Calculated properties

[r2SCAN+rVV10] AlN(0001), with OH on three in four of the top Al atoms and H2O on the rest, band of the O-H stretch of OH bonded to Al (2 modes per cell), 1.0 nm² cell (remark: not checked against measurements; the slab has an unscreened polarization field; noisy force constants): infrared intensity (per cell, field normal to the surface) = 17 km/mol
[GGA-PBEsol] β-Si3N4(0001) surface terminated with 6.0 NH2 and 6.0 NH per nm², band of the twist of NH2 bonded to Hf and Si (one mode per cell) at the reacting site after the step N-H* + Hf(NMe2)4 → N-Hf(NMe2)3* + HNMe2, supercell cross-section 1.5 nm² (remark: not checked against measurements; the product may have lower forms): infrared intensity (per cell, field normal to the surface) = 0.0 km/mol
[GGA-PBEsol] otherwise H-covered Si(110), band of the umbrella of SiH3 bonded to Si (one mode per cell) at the reacting site after the step Si2H6(g) → Si2H5* + H* (at two bonded surface atoms (bare Ge and bare Ge)), 1.3 nm² cell (remark: not checked against measurements; the product may have lower forms): infrared intensity (per cell, field normal to the surface) = 27 km/mol
[r2SCAN+rVV10] hydroxylated (101) face of α-cristobalite SiO2 with 4.9 OH nm⁻² present as single silanols, band of the O-H stretch of OH bonded to Hf (the lower in wavenumber of 2 such; one mode per cell) at the reacting site after the step Hf-O-H* + SiCl4 → Hf-O-SiCl3* + HCl (earlier: HfCl4 binds at O-H and loses Cl as HCl, then H2O replaces the grafted group's Cl with OH, releasing HCl (three times)), supercell cross-section 1.6 nm² (remark: not checked against measurements; the product may have lower forms): infrared intensity (per cell, field normal to the surface) = 17 km/mol
[GGA-PBEsol] hydroxylated m-HfO2(-111) (2.3 terminal OH and 2.3 μ-OH per nm²), band of the skeletal bend at CH bonded to two C (mixed with the skeletal bend at C bonded to two C and N; the 2nd highest in wavenumber of 3 such; 2 modes per cell) at the reacting site after the step OH* + aniline → NHPh* + H2O, supercell cross-section 1.3 nm² (remark: not checked against measurements; the product may have lower forms): infrared intensity (per cell, field normal to the surface) = 0.9 km/mol
[r2SCAN+rVV10] Ge(100)-(2×1):H,OH (one of each per dimer, OH at the same end of every dimer in a row), band of the O-H stretch of OH bonded to Ge (the higher in wavenumber of 2 such; one mode per cell) at the reacting site after the step O-H* + HfCl4 → O-HfCl3* + HCl, supercell cross-section 1.3 nm² (remark: not checked against measurements; this method's intensities are noisy on Si and Ge, and weak ones by twofold or more; the product may have lower forms): infrared intensity (per cell, field normal to the surface) = 19 km/mol
[r2SCAN+rVV10] mixed adlayer of H2S, SH and H on sphalerite-structure ZnS(110), formed by adsorbing one molecule per top-layer Zn and dissociating a third of the molecules, band of the scissor of SH2 bonded to Zn (4 modes per cell), supercell cross-section 1.2 nm² (remark: not checked against measurements): infrared intensity (per cell, field normal to the surface) = 3.8 km/mol
[GGA-PBEsol] hydroxylated α-Al2O3(0001) with a bridging OH density of 15.3 nm⁻², band of the bend of OH bonded to two Al (the 2nd highest in wavenumber of 4 such; 2 modes per cell) at the reacting site before the step O-H* + O-MoF5* → (O)2MoF4* + HF (earlier: MoF6 binds at O-H and loses F as HF), supercell cross-section 1.4 nm² (remark: not checked against measurements; rough, from few k-points): infrared intensity (per cell, summed over both in-plane directions) = 530 km/mol